Q: What does SCAN+rVV10 give for the CuAgCaSi2 (100) surface (I-4m2) (film thickness 4.1 Å)?
A: The work function Φ is 3.62 eV.

Q: What does SCAN+rVV10 give for the (010) surface of TiTaAl4 (Cmcm) (12.2 Å film)?
A: The work function Φ is 4.25 eV.

Task: estimate the hybrid DFT (HSE06) result for the Cu4Ni4Pt (100) surface (I4/mmm) (film thickness 15.2 Å) (remark: doubtful).
Answer: work function Φ 4.17 eV

Q: What does DFT (r2SCAN) give for the (100) surface of YPdAuAg (I-4m2) (4.2 Å film)?
A: The work function Φ is 3.99 eV.

Task: estimate the DFT (PBEsol) result for a (0001) film of Fe2Co3 (about 8 Å thick ({111} on the underlying cubic axes), with Ni for the outermost Co).
Answer: work function Φ 4.47 eV

Q: What does DFT (r2SCAN) give for the RhScAs (10-10) surface (P-62m) (film thickness 17.0 Å)?
A: The work function Φ is 3.51 eV.

Q: What does WC give for the MnMo2V6 (010) surface (C2/m) (film thickness 6.4 Å)?
A: The work function Φ is 4.52 eV.

Q: What does DFT-LDA give for the SnLaO (100) surface (P4/nmm) (film thickness 10.1 Å)?
A: The work function Φ is 3.01 eV.

Task: estimate the DFT (PBEsol) result for a (110) thin film of MoNb (≈9 Å thick, Nb → Ti substitution at the outermost Nb sites).
Answer: work function Φ 4.38 eV

Q: What does optB88-vdW give for the Sn6Au2Mn (001) surface (Immm) (film thickness 14.3 Å)?
A: The work function Φ is 4.42 eV.

Task: estimate the DFT-LDA result for the AgNbZr2 (110) surface (P4/mmm) (film thickness 4.8 Å).
Answer: work function Φ 3.60 eV

Q: What does hybrid DFT (HSE06) give for the Ba6NO3F2 (010) surface (C2/m) (film thickness 5.9 Å)?
A: The work function Φ is 2.13 eV.

Task: estimate the DFT (PBEsol) result for a (10-10) film of Ca3MnGa3Ge2 (about 12 Å thick (on the ordered crystal's own axes), with Sr for the outermost Ca).
Answer: work function Φ 2.53 eV

Q: What does DFT (PBEsol) give for the Bi2ZrHf3P2 (11-20) surface (P3m1) (film thickness 3.8 Å)?
A: The work function Φ is 4.49 eV.

Task: estimate the HISS result for the Mo5V2 (001) surface (C2/m) (film thickness 13.6 Å).
Answer: work function Φ 3.73 eV

Q: What does vdW-DF3-opt1 give for the In2TaTi3C2 (11-20) surface (P3m1) (film thickness 4.7 Å)?
A: The work function Φ is 4.04 eV.